Crystal & Space group & Case & Theory & Vacuum work function [eV] \\
\hline
FePt2Ni (100) & I-4m2 & 7.4 Å film & DFT-PBEsol & 5.07 \\
Y3CuAl3Si2 & P-62m & (10-10) surface, 11.9 Å film & DFT-r2SCAN & 2.94 \\